| Compound | Symmetry | Case | Method | Remark | Result |
|---|---|---|---|---|---|
| H/Si0.5Ge0.5(100)-(2×1) at a coverage of one H on each dimer atom | - | etch step (*Si)2(*SiH)Ge(OH) + H2O(g) + H2O(g) → (*Si)2Ge(OH)2 + *SiH2 + H2O(g) (H2O breaking the Ge-Si dimer bond, with a second H2O as the proton's relay), site: Ge, initial bonds: O 1.81 Å, Si 2.40 Å, Si 2.41 Å, Si 2.46 Å, bond broken: 2.46 Å, cell area: 1.22 nm² | RPBE//r2SCAN+rVV10 | not checked against measurements; one random arrangement of the alloy | co-adsorption energy of the two reactant molecules (negative if bound) -0.08 eV; ΔE_rxn with reactants and products at infinite separation 0.27 eV; reaction energy before product desorption (relative to isolated reactants) 0.28 eV; desorption energy of the gas-phase product 0.00 eV |
| bare Ir(111) | - | ordered monolayer of the thiol C7H8S (R-SH → RS* + ½ H2, R = benzyl), 4.49 molecules per nm², 2 per cell | rev-vdW-DF2 | this kind of calculation missed its lab check; such tilts were far too large | mean θ_tilt (tail axis to surface normal) 23.5 ° |
| single Ag atom adsorbed at an A-type, square-microfaceted step of Ni(111) | - | - | transition-state theory on RPBE | the same calculation in r2SCAN+rVV10 missed its lab check on barriers | k_edge per path for hopping along the step foot (T = 25 °C) 3.1e+09 s⁻¹; k_edge per path for hopping along the step foot (T = 100 °C) 1.1e+10 s⁻¹; k_edge per path for hopping along the step foot (T = 250 °C) 5e+10 s⁻¹ |
| cubic Pt-Al compound PtAl | P213 | self-supporting film (orientation (100), thickness 0.73 nm), 6-atomic-layer slab, both sides Al/Pt-terminated and cleaved 0.92 Å above the next Al/Pt plane, top side covered by an ordered N overlayer (4.2 atoms nm⁻²), at 300 K, current parallel to the less conductive in-plane <100> axis | r2SCAN | not checked against measurements; the adsorbed layer is unstable against desorbing as molecules | conductance per unit width in the ballistic limit (Fermi energy shifted by -0.2 eV) 2.69 G₀/nm; conductance per unit width in the ballistic limit (Fermi energy shifted by -0.1 eV) 2.52 G₀/nm; conductance per unit width in the ballistic limit (Fermi energy shifted by +0.1 eV) 3.40 G₀/nm; conductance per unit width in the ballistic limit (Fermi energy shifted by +0.2 eV) 2.93 G₀/nm |